Q: What does r2SCAN+rVV10 with HSE06 band edges give for P63/mmc BN(0001) on P63/mmc Al5C3N(0001)?
A: The VBO (BN − Al5C3N) is -2.15 eV and the CBO (BN − Al5C3N) is 1.07 eV.

Q: What does r2SCAN with HSE06 band edges give for an Y3Ge5 contact on GaAs(100) (remark: this method failed a lab check: a barrier's change between two contacts on one III–V crystal; this method failed a lab check: a barrier's change between two nitrides or other such compounds on Si or Ge)?
A: The n-type SBH is 0.28 eV and the p-type SBH is 0.94 eV.

Q: What does r2SCAN+rVV10 give for Cc Cu2SiSe3(010) covered by Pnnm InS(100)?
A: The work of separation per unit area is 0.50 J/m^2, the minimum distance across the interface d_min is 2.15 Å and the interface dipole Δ is 0.39 eV.

Task: estimate the r2SCAN+rVV10 with HSE06 band edges result for the Cmcm CaTi2O4(001)/Pmc21 InGaN2(010) [wurtzite (10-10)] contact (remark: this method failed a lab check: a barrier's change between two metals on one substrate).
Answer: n-type SBH -0.19 eV and p-type SBH 1.79 eV